{"formula": "polar orthorhombic (Pca21) ZrO2 with Ge on 6.25% of the cation sites and Sn on 6.25% of the cation sites", "case": "stress-free, one quasi-random Zr28Ge2Sn2O64 cell, single domain, axis 1 the long one and 3 along the polarization as counted from fluorite", "xc": "DFT-LDA", "remark": "not checked against measurements", "stiffness matrix element C44 [GPa]": 78, "stiffness matrix element C55 [GPa]": 62, "stiffness matrix element C66 [GPa]": 106}